Simulation summary

1. 4H-SiC, B$_{\mathrm{Si}}$–F$_{\mathrm{i}}$ pair, 4H polytype, charge -1, spin 1/2, on the quasi-cubic site of Si, about C1 symmetry, nucleus: Si with 4 C at 1.83 to 1.89 Å, 4.29 Å from the atom with the most spin: HSE (remark: this charge is never the stable one) ∫(ρ↑ − ρ↓) dV over the atom's Voronoi cell 0.015 electrons, s-orbital spin population in the atom's PAW sphere 0.003 electrons, site-projected net spin of p character (PAW sphere) 0.009 electrons, d-orbital spin population in the atom's PAW sphere 0.001 electrons